Calculated properties

When a neutral missing silicon atom (v_Si) in a sheet of Bi1 Si1 Te3 (30 atoms per supercell) is calculated with DFT (LDA), the workfunction is 5.47 eV. We ran optB86b-vdW on a slab model of the (101̄1) surface of Ag1 Cu2 Sn4 (~7 Å thick, indexed on the ordered crystal's axes, outermost Sn replaced by Bi) and found that its workfunction is 4.32 eV. We ran v2-sregTM on Ni1 Sb1 Ti1 (110) (F4̄3m, #216) (d_slab = 12.5 Å) and found that its workfunction is 4.42 eV. When a (11-20) film of CuFeSb (about 8 Å thick, with Au for the outermost Cu) is calculated with DFT-HSE06 (remark: doubtful), the workfunction is 4.68 eV.